We ran r2SCAN meta-GGA on calcium palladium iridium oxide (CaPdIrO6) in P-31c and found that its E(VB) − E(VB−1) in the spin channel of the valence-band maximum is 0.12 eV. When NiGa2O4 in Imma is calculated with r²SCAN+U, the E(VB) − E(VB−1) in the spin channel of the valence-band maximum is 0.22 eV. When Li2Hg(HF2)F4 in C2/m is calculated with r2SCAN meta-GGA, the E(VB) − E(VB−1) in the spin channel of the valence-band maximum is 0.88 eV. When indium vanadium molybdenum oxide (InVMo2O8) in P-3m1 is calculated with r²SCAN+U, the E(VB) − E(VB−1) in the spin channel of the valence-band maximum is 0.02 eV. When Li2CuBr4 in C2/m is calculated with r2SCAN meta-GGA, the E(VB) − E(VB−1) in the spin channel of the valence-band maximum is 0.07 eV. We ran r²SCAN+rVV10 on Rb3Ce3ZrS8 in R-3m and found that its E(VB) − E(VB−1) in the spin channel of the valence-band maximum is 0.00 eV and its energy distance to the opposite-spin VBM is 0.03 eV. When Co3Cr3Te2O16 in Cm is calculated with r²SCAN+U, the E(VB) − E(VB−1) in the spin channel of the valence-band maximum is 0.12 eV. When strontium copper ruthenium oxide (Sr2CuRuO6) in Cm is calculated with r2SCAN meta-GGA, the E(VB) − E(VB−1) in the spin channel of the valence-band maximum is 0.05 eV. When magnesium iron oxide (Mg5FeO6) in C2/m is calculated with r²SCAN+U, the E(VB) − E(VB−1) in the spin channel of the valence-band maximum is 0.97 eV. When Rb2KRuO4 in C2 is calculated with r2SCAN meta-GGA, the E(VB) − E(VB−1) in the spin channel of the valence-band maximum is 0.23 eV. We ran r²SCAN+U on fredrikssonite (Mg2MnO2(BO3)) and found that its E(VB) − E(VB−1) in the spin channel of the valence-band maximum is 0.00 eV. We ran r2SCAN meta-GGA on beryllium manganese selenide (BeMnSe2) in I-42d and found that its E(VB) − E(VB−1) in the spin channel of the valence-band maximum is 0.00 eV. We ran r2SCAN meta-GGA on YOs3O9 in P21/m and found that its E(VB) − E(VB−1) in the spin channel of the valence-band maximum is 0.00 eV. When strontium ruthenium oxide (Sr2Ru3O8) in C2/m is calculated with r2SCAN meta-GGA, the E(VB) − E(VB−1) in the spin channel of the valence-band maximum is 0.00 eV. When Rb2MnF4 in I4/mmm is calculated with r²SCAN+U, the E(VB) − E(VB−1) in the spin channel of the valence-band maximum is 0.22 eV. When silver iron chloride (AgFeCl5) in C2/c is calculated with r²SCAN+U+rVV10, the E(VB) − E(VB−1) in the spin channel of the valence-band maximum is 0.14 eV. When thallium copper indium fluoride (TlCuInF6) in Imma is calculated with r2SCAN meta-GGA, the E(VB) − E(VB−1) in the spin channel of the valence-band maximum is 0.10 eV. We ran r²SCAN+U on NaFeGe2O6 in C2/c and found that its E(VB) − E(VB−1) in the spin channel of the valence-band maximum is 0.00 eV. When pyrochlore Gd2Ti2O7 is calculated with r2SCAN meta-GGA, the E(VB) − E(VB−1) in the spin channel of the valence-band maximum is 0.00 eV. When ZrMoO4 in C2/m is calculated with r²SCAN+U, the E(VB) − E(VB−1) in the spin channel of the valence-band maximum is 0.18 eV. When CuMgP2O7 in P-1 is calculated with r2SCAN meta-GGA, the E(VB) − E(VB−1) in the spin channel of the valence-band maximum is 0.00 eV. We ran r2SCAN meta-GGA on FeON in I4/mmm and found that its E(VB) − E(VB−1) in the spin channel of the valence-band maximum is 0.28 eV. When SrNi2TeO6 in R3 is calculated with r²SCAN+U, the E(VB) − E(VB−1) in the spin channel of the valence-band maximum is 0.06 eV. When strontium europium iridium oxide (Sr3EuIrO6) in R-3c is calculated with r2SCAN meta-GGA, the E(VB) − E(VB−1) in the spin channel of the valence-band maximum is 0.00 eV.